[GGA-PBEsol] HfVN2 (space group P-6m2), ε_biax = -1.2% in the (0001) plane: volume = 9.7 Å³ per atom
[SevenNet-0 (machine-learned potential)] PdZr3Ni2Si3 (space group P3m1): volume = 17.8 Å³ per atom
[GGA-PBEsol] TaZr2TiSi8 (space group Amm2): formation energy = -0.63 eV per atom
[SevenNet-l3i5 (machine-learned potential)] TiMnGa2 (space group Cmmm), +1.5% biaxial strain in the (001) plane: volume = 14.6 Å³ per atom